DFT results

r2SCAN predicts that LiAlSi2O6 (C2/c) has a formation energy of -3.0 eV/atom. When it is measured, the formation enthalpy is -730.1 kcal/mol, or -3.166 eV/atom (α spodumene, 298 K).
rVV10 predicts that LuAg<sub>2</sub> (I4/mmm, no. 139) has a formation energy of -0.3 eV/atom.